YAl2 (space group P63/mmc)
functional: r2SCAN
cell volume per atom: 20.2 Å³ per atom

chalcopyrite CdSiAs2 (space group I-42d)
functional: r2SCAN
hydrogenic donor binding energy: 5.6 meV
effective donor Bohr radius aD: 92.5 Å
total (electronic + ionic) dielectric constant ε0 for screening of a point charge: 13.9